## cubic zinc telluride ZnTe [#216], stretched along [110], otherwise unconstrained
HSE06 on r2SCAN geometries results
remark: the same calculation in r2SCAN missed its lab check
ideal tensile strength estimated at the r2SCAN peak strain: 7.78 GPa

## aluminum nitride AlN, zinc-zinc pair (Zn_Al–Zn_Al), charge +1, spin 3/2, about Cs symmetry, nucleus: Al with 4 N at 1.86 to 1.89 Å, 1.89 Å from the atom with the most spin
DD-PBE0 on HSE06 geometries results
quadrupole coupling constant C_Q(²⁷Al): -4.88 MHz
integrated spin magnetization in the atom's Voronoi volume: -0.004 electrons

## one Ne atom on free-standing graphene with a divacancy whose 4 rim atoms each carry one H
rev-vdW-DF2 on r2SCAN+rVV10 geometries results
remark: r2SCAN+rVV10 missed its lab check on the few such cases measured; partly strain, at r2SCAN+rVV10's lattice constant
ΔE_TS for permeation (vs. free gas): 3.17 eV
energy barrier E_b for crossing the membrane from the physisorption well: 3.21 eV

## initially bare ZrN(100), after adsorbing 4.8 O per nm², removal of one surface atom as NO(g), 0.84 nm² cell
RPBE//r2SCAN+rVV10 results
remark: not checked against measurements; a rebuilt layer, which a real surface needn't reach; an upper bound
energy of removal at the most favourable site found, using surface ligands where any are needed: 9.50 eV

## amorphous In-Ga-Zn oxide (In:Ga:Zn = 3:2:1), Ga atom (bonded to 4 O; 3.96 Å from the defect) at interstitial H (charge -1; as H on metal; nearest metals Ga at 1.6 Å, In at 2.3 Å, Zn at 2.7 Å, In at 2.8 Å and In at 3.3 Å)
LAK on r2SCAN geometries results
remark: such values missed their lab check; a learned potential made the glass; usually not the lowest form at this charge
C_Q(⁷¹Ga): -13.8 MHz

## intermediate in the aqueous cleavage of the Si-N bond of Si(NH2)2(OH)-NH2 (a cluster model of silicon nitride) by F⁻ with NH4⁺, 3 further explicit waters, etchant at 1 mol/L, its parts already together, associative path; at this point: adduct
B3LYP-D4/C-PCM results
Si–N distance to the leaving group: 2.022 Å
length of the new Si-F bond: 1.709 Å
∠(new ligand–central atom–leaving group): 179 degrees

## water attack on cluster-modeled TiO2 (Ti(OH)3-OTi(OH)3) with Ti-O bond rupture in aqueous solution, microsolvated by 2 additional waters, hydrolysis in pure water
r2SCAN-D4/SMD//B3LYP-D4 results
remark: this method missed its lab check; the metal has fewer neighbors than in many solids, so may react far more easily than its film; the metal may hold too few waters; ωB97M-V's barriers on metals are below measured ones; forms with a further bridge, which can be much lower, were left out
Gibbs energy of activation at 25 °C taken as the largest increase from the reactants or any preceding minimum: 35.3 kJ/mol
base-10 logarithm of the per-bond Eyring rate (s⁻¹) in neat water at 25 °C: 6.6

## rearranged form of amorphous Si3N4 with F and NH, after adsorbing 0.9 HF per nm², removal of one surface atom as NH3(g), 1.16 nm² cell
rev-vdW-DF2//r2SCAN+rVV10 results
remark: not checked against measurements; a rebuilt layer, which a real surface needn't reach; an upper bound; one patch of a glass that a learned potential made
energy of removal at the most favourable site found, using surface ligands where any are needed: 4.47 eV